DFT results

Calculations on a two-dimensional (2D) nanosheet of zirconium diselenide with PBEsol yield an electron affinity (EA) of 5.20 eV.
Calculations on a sheet of PbSb2Te4 with r2SCAN yield an electron affinity (EA) of 4.14 eV.
Calculations on a two-dimensional (2D) nanosheet of Bi₂Sb₂Te₃Se₃ (-0.8% biaxial strain in its plane) with PBE yield an electron affinity (EA) of 4.77 eV.
With LDA, we obtain for a two-dimensional (2D) nanosheet of molybdenum ditelluride an electron affinity (EA) of 3.90 eV.